Calculated properties

Ba3Cu3Si2 [R-3m] | PBEsol | resistivity of a square wire of width 8 nm at 300 K: 82.7 micro-ohm cm
LiTl3Mo2O8 [P63mc] | HSE06 | theoretical energy band gap: 4.70 eV
KLiS [P6_3/mmc] | HSE06 | theoretical minimum direct band gap: 3.92 eV
CeCu2Mg [P6_3/mmc] | r2SCAN | formation energy: -0.11 eV/atom